Formula  Method  Structural energy difference relative to the Ia-3 form [meV atom⁻¹]
rh-diindium trioxide  revPBE  36.60